Calculated properties

CH3C(O)CC(CH3)O on Mo(110) with 11.4 preadsorbed O atoms per nm², 1.75 nm² cell | optB88-vdW//rev-vdW-DF2 (remark: the same calculation in rev-vdW-DF2 missed its lab check on clean surfaces; the layer has a lower arrangement that the search missed) | formation energy (gas-phase references: CH4, H2O, H2) 3.59 eV